Simulation summary

rev-vdW-DF2 predicts that an ordered monolayer of the amine C12H27N (R-NH2 → RNH2*, R = dodecyl) on bare (100) surface of TiC (4.29 molecules per nm², 2 per cell) (remark: not checked against measurements) has a monolayer formation energy per molecule from the uncoated substrate and the vapor (negative values favorable) of -1.73 eV, an area-normalized reaction energy with respect to the uncoated substrate and the vapor (negative values favorable) of -7.4 eV/nm² and a Φ$_{bare}$ of 4.71 eV. r²SCAN+rVV10 on rescaled rev-vdW-DF2 geometries predicts that inward diffusion of C at the Mo(111) surface (1.9 C atoms/nm², from its most stable site on the surface to that up to 2.15 Å deep) (remark: the same calculation in rev-vdW-DF2 missed its lab check) has an overall barrier height excluding zero-point energy of 2.49 eV. r2SCAN predicts that the $\mathrm{Ce_{Ga}}$ defect in cubic gallium phosphide has a no. of unpaired e⁻ (charge +1) of 0.0, a no. of unpaired e⁻ (charge 0) of 1 and a local magnetic moment on the Ce atom in charge state 0, within its PAW sphere of 0.95 Bohr magnetons. HSE06 predicts that N on O's site next to Zr on In's site in bixbyite In2O3 in Ia-3 (in its lowest form at each charge) (remark: not checked against measurements) has an algebraically smallest eigenvalue of P$_{ij}$, the elastic dipole tensor, in the 0 charge state (positive if the crystal expands) of 0.5 eV, a middle principal value of the elastic dipole tensor P$_{ij}$ at q = 0 (positive = expands the crystal) of 0.8 eV and a highest principal component of the elastic dipole tensor, P$_{max}$ (charge state 0, positive for expansion of the host) of 1.9 eV. one-shot HSE06 on r²SCAN+rVV10 orbitals and geometries gives a free-standing (001) film of 6 cation layers cut from monoclinic (P21/c) ZrO2 (2×1 cell, bare, doped with 1 Si for Zr per 54 Å² cell, dopants in the middle layers) (remark: not checked against measurements; the doped film is only metastable; the k-mesh can miss a band edge) an ionisation potential averaged over the two faces of 8.89 eV, a mean electron affinity of the two faces of 3.38 eV and a computed bandgap energy (counting any surface states) of 5.51 eV. ωB97M-V//ωB97X-D3(BJ) predicts that the gas-phase dissociation La(NMe2)2(OH)⁺ → La(NMe2)(OH) + NMe2⁺ (rearranged) (remark: not checked against measurements) has a 0 K dissociation energy of 2.61 eV. HSE06 ΔSCF on r²SCAN+rVV10 geometries predicts that a surface Hf atom (bonded to 7 O, and to F of the adsorbate; 2.4 Å below the adsorbate-free surface's top heavy atom) beside reacted XeF2 (split into Xe (with no bond to the surface) and 2 × F (on Hf)) on hydroxylated (-111) facet of m-HfO$_{2}$ bearing 2.3 terminal and 2.3 bridging OH groups plus 2.3 adsorbed H$_{2}$O per nm² (coverage 0.76 per nm²) (remark: its lab check passed, but had no case like this; its calibration, in a metal, may not carry over; other products may be lower; less sure for a transition metal in a compound) has a Hf 4f7/2 core-level binding energy (CLBE, from the surface's pre-adsorption vacuum level, aligned to one measured peak) of 21.39 eV. LAK on r²SCAN geometries predicts that sulfur-doped cubic BN (space group F-43m), 3.12% N-site substitution, 2.7×10²¹ cm⁻³ (periodic array of neutral dopants, at the undoped r2SCAN lattice, no spin-orbit coupling) (remark: the same calculation in HSE06 missed its lab check) has a Fermi energy referenced to the VBM of 5.900 eV, a m*$_{opt}$ (electrons) of 0.476 m0 and a bare free-carrier plasmon energy of 2.78 eV. RPBE//rev-vdW-DF2 gives AlH$_{2}$(CH$_{3}$) on Al/Cu-terminated θ-CuAl$_{2}$(101) (remark: the same calculation in rev-vdW-DF2 missed its lab check) an adsorption energy, with more negative values meaning stronger binding of -1.15 eV and a formation energy w.r.t. Al(s) + CH$_{4}$(g) + H$_{2}$(g) of 0.40 eV. HSE06 gives the $\mathrm{Ta_{Al}}$ defect in α-aluminum oxide in R-3c (net spin 2 μB at charge 0 and 3 μB at charge -1) (remark: such values missed their lab check) a photoluminescence linewidth at 0 K for recombination of a valence-band hole with the defect in charge state -1 of 0.71 eV. r²SCAN+rVV10 predicts that the etch step (*Si)SiCl3 → *SiCl + SiCl2(g) (SiCl2 leaving; once the site has reacted with 2 HCl) on H/Si(110) at a coverage of one H on every top-layer Si atom (1.25 nm² cell) (remark: this method missed its lab check on barriers; a higher saddle may lie on the way; a lower path may exist; other bonds change too) has an E$_{a}$ of 0.92 eV. binary-encounter-Bethe (BEB) theory on G0W0 levels//ωB97X-D3(BJ) gives gaseous SiF2(NiPr2) (name: (diisopropylamido)difluorosilicon) (remark: not checked against measurements) an electron-impact total ionization cross section (TICS) at 70 eV of 23.9 Å², an electron-impact total ionization cross section (TICS) at 100 eV of 23.7 Å², an electron-impact total ionization cross section (TICS) at 200 eV of 19.3 Å², an electron-impact total ionization cross section (TICS) at 500 eV of 11.5 Å² and an electron-impact total ionization cross section (TICS) at 1000 eV of 7.04 Å². r²SCAN+rVV10 predicts that the band of the Ga-O stretch of OH bonded to Ga and Ti (one mode per cell) at the reacting site after the step O-H* + TiCl4 → O-TiCl3* + HCl on a-InGaZnO$_{4}$ with 6.9 surface OH sites per nm² (1.2 nm² cell) (remark: not checked against measurements; one small patch, and a learned potential made the glass; the product may have lower forms) has an infrared band strength per cell for out-of-plane polarisation of 8.3 km/mol. LAK ΔSCF on r²SCAN geometries predicts that an N atom (bonded to 4 Ti at 1.95 to 2.08 Å; 2.2 Å from the defect's centre; in the electrode's outer plane) at a Ti vacancy (in the electrode's outer plane) in a stack of amorphous SiO2 between TiN(001) electrodes with 1.7 more O per nm² (remark: atoms' shifts narrowly missed their lab check; one small model of the interface) has a Fermi-level-referenced N 1s binding energy (calibrated with one measured line) of 396.05 eV and an E$_{B}$(N 1s) − mean E$_{B}$(N 1s, defect-free electrode interior) of -1.12 eV. RPBE//rev-vdW-DF2 gives the reaction HI* → H* + I* on Si-terminated NbSi2(10-12) precovered with 7.8 F per nm² (1.53 nm² cell) (remark: the layer has a lower arrangement that the search missed; the barrier may be too high, as the path starts above the reactants' lowest state; the surface itself rearranges; counts from the reactant's rearranged layer; the top may be too high, as its layer is in a higher form than the reactant's) a ΔE$_{a}$,app (covered − clean), with gas-phase reference states of 0.69 eV. r2SCAN gives an O atom (bonded to 2 In and 1 Ga; 3.74 Å from the defect) at interstitial H (charge +1; as a hydroxyl; nearest metals Ga at 2.4 Å, In at 2.6 Å, Ga at 2.7 Å, Ga at 2.7 Å and In at 3.2 Å) in In-Ga-Zn oxide (amorphous, 3:2:1 metal atomic ratio) (remark: not checked against measurements; a learned potential made the glass; without the cell's charged background, about 0.2 eV higher per unit of positive charge; with the core hole its sign may differ) an O 1s binding energy shift without final-state effects, relative to the O average in the defect-free film of -0.62 eV and a change in the atom's initial-state O 1s binding energy on introducing the defect of 0.14 eV.